When Zr$_4$BN$_2$ (#63) is calculated with DFT-r2SCAN, the K$_0$ is 199 GPa.